| Crystal | Symmetry | System | Functional | Remark | Energy of formation [eV] |
|---|---|---|---|---|---|
| SnGe2 | Pmm2 | v_Ge^0 defect (site 4 of 8), 24-atom supercell, Sn-rich conditions | hybrid DFT (HSE06) | doubtful: it includes the strain energy of another functional's geometry | 2.59 |
| HfZrMoN3 | P63mc | neutral Mo-on-Zr antisite, 48-atom cell, from the pure elements | DFT (r2SCAN) | - | 2.66 |
| FePt6Ni5 | Cmmm | v_Pt^0 defect (next to 2 Fe, 6 Ni and 4 Pt), 36 atoms per supercell, pure elements as reference | DFT (r2SCAN) | - | 1.75 |
| Hf2TiNi4Si4 | Immm | v_Hf^0 defect, 33 atoms per supercell, pure elements as reference | MACE-MPA-0 (machine-learned potential) | - | 3.52 |
| Sr3Ru4Sn4 | I-42m | Sr_i^0 defect, 33 atoms per supercell, pure elements as reference | GAM | doubtful: it includes the strain energy of another functional's geometry | 3.17 |
| Ir2B3 | P63/mmc | neutral B vacancy (6-fold site), 70-atom cell, Ir-rich | DFT (r2SCAN) | - | -0.51 |
| Sc4CoSb | C2/c | Sb_Sc^0 defect (13-fold site), 24 atoms per supercell, pure elements as reference | DFT (r2SCAN) | - | -2.00 |
| In3Ga3PAs5 | Pm | v_Ga^0 defect (site 1 of 3), 24 atoms per supercell, pure elements as reference | DFT (r2SCAN) | doubtful | 3.78 |
| ruthenium(III) bromide | P63/mcm | Cu_i^0 defect, 24-atom supercell, Ru-rich conditions | DFT (r2SCAN) | doubtful: it includes the strain energy of another functional's geometry | 0.12 |
| NbMnRu2 | P4/mmm | Nb_Mn^0 defect, 32 atoms per supercell, pure elements as reference | DFT (r2SCAN) | - | -0.21 |
| ZrSi2C3 | Pmm2 | H_i^0 defect, 24 atoms per supercell, pure elements as reference | DFT (PBEsol) | - | 0.28 |
| CaHfAg2Sb4 | P4mm | Ca_i^0 defect, 32 atoms per supercell, pure elements as reference | DFT (PBEsol) | - | 1.06 |
| Zr3Pt4Sb4 | I-42m | Sb_Zr^0 defect (site 1 of 2), 33 atoms per supercell, pure elements as reference | PET-OMat-S (machine-learned potential) | - | 2.47 |
| ScHf3Ir12 | P4/mmm | neutral He interstitial, 32-atom cell, from the pure elements | vdW-DF2 | doubtful: it includes the strain energy of another functional's geometry | 4.90 |
| HfSn2S3Se3 | - | Sn_Se^0 defect (next to 2 Hf and 1 Sn) in a sheet, 27 atoms per supercell, pure elements as reference | hybrid DFT (HSE06) | doubtful: it includes the strain energy of another functional's geometry | 2.33 |
| Li2PbGeCl6 | R3 | Ge_Li^0 defect (site 2 of 2), 40 atoms per supercell, pure elements as reference | BEEF-vdW | doubtful: it includes the strain energy of another functional's geometry | 4.67 |